First-principles data

Formula & Space group & Method & Density [g/cm³] & Energy above competing phases [meV/atom] & Cohesive energy [eV/atom] & States at Fermi level [per eV per atom] \\
\hline
cubic FeCoP & F-43m, #216 & r²SCAN & 6.96 & 169 & 4.52 & 0.74 \\
trigonal GeSb₄Se₄ & P-3m1, #164 & r2SCAN+rVV10 & 5.85 & 37 & 3.07 & 0.01 \\